Calculated properties

[r2SCAN+rVV10] Hf2CsBr9 (P2/c): net moment = 0.00 μB/atom
[r2SCAN+U] CaZrMoP3O12 (R3c): net moment = 0.00 μB/atom